## Zn8ScMg3 in P3m1, trigonal, V_Zn⁰ (site 1 of 4), calculated in a cell of 36 atoms
DFT (LDA) results
density of states within about 0.4 eV of the Fermi energy: 0.359 states/eV per atom

## In2ScYN4 in P21/m, monoclinic
r2SCAN+SOC results
effective mass of electrons: 0.18 m₀

## Sn2CdTe3 in I4/mmm, tetragonal, Bi_Sn, 1 out of 10
DFT (LDA) results
density of states within about 0.4 eV of the Fermi energy: 0.211 states/eV per atom

## MoWGeSi3 in Cmcm, orthorhombic, Ga_Ge, 16.7% Ga doping
DFT-r2SCAN results
cell length a: 4.569 angstrom
b lattice parameter: 7.920 angstrom
lattice parameter c: 9.147 angstrom
mean distance between the dopant and its 10 nearest neighbours: 2.649 angstrom
change in average atomic volume: -0.027 %

## Ag5Au2Pd in Pbam, orthorhombic
EAM (force field) results
B0: 127 GPa

## Ca4AuGa3 in Pmm2
r2SCAN+rVV10+SOC results
density of states within about 0.4 eV of the Fermi energy: 0.611 states/eV per atom

## Rh4RuHf5 in P4/mmm, tetragonal
DFT-r2SCAN results
computed band gap: 0.00 eV

## Nb2WMoSe8 in P3m1, neutral Se vacancy (site 4 of 8), 36-atom cell
rev-vdW-DF2 results
density of states within about 0.4 eV of the Fermi energy: 0.426 states/eV per atom

## Zn5Au7La in C2, monoclinic, O_i⁰, supercell size: 26 atoms, reference: pure elements
DFT-PBEsol results
remark: doubtful: a reported test of magnetic order or of stability may not show what is said of it
energy of formation: -1.69 eV

## Ga2AlLi3O6 in Cm, monoclinic
DFT-r2SCAN results
cell volume per atom: 10.5 Å³/atom

## GaAu2Mn in Pmmm, orthorhombic, V_Au⁰ (site 2 of 2), calculated in a cell of 32 atoms
r2SCAN+rVV10 results
density of states within about 0.4 eV of the Fermi energy: 0.361 states/eV per atom
net spin magnetization integrated over the cell: 0.052 μ_B
max. atomic spin moment ms: 4.277 μ_B

## LiNbO3-type ZnGeO3 in R3c, rhombohedral
DFT-r2SCAN results
formation energy: -1.73 eV atom⁻¹

## Mg2La in P63/mmc, neutral Mg vacancy (site 1 of 2), 36-atom cell
DFT (LDA) results
density of states within about 0.4 eV of the Fermi energy: 1.074 states/eV per atom

## Pb2MgS2Se in P-3m1, trigonal
HISS results
computed direct band gap: 1.550 eV
directional harmonic mean hole mass ⟨1/mh*⟩⁻¹: 0.243 m₀

## Hf2V3Rh in R-3m, neutral V-on-Rh antisite, 24-atom cell
MS0 results
density of states within about 0.4 eV of the Fermi energy: 1.140 states/eV per atom

## AuPt2Fe in R-3m, rhombohedral
HSE12s results
remark: doubtful: the run may have ended in a false, metastable or unconverged electronic or spin state
net magnetization: 1.05 μB per atom